Calculated properties

When HfGeO4 (I41/a) (+2.4% biaxial strain in the (001) plane) is calculated with HSE06+BSE, the ground-state direct-exciton binding energy is 0.411 eV and the 589 nm refractive index with excitonic contributions included is 2.131.
When strontium disulfide (SrS$_2$) (I4/mcm, #140) is calculated with HSE06+BSE, the ground-state direct-exciton binding energy is 0.462 eV and the 589 nm refractive index with excitonic contributions included is 2.454.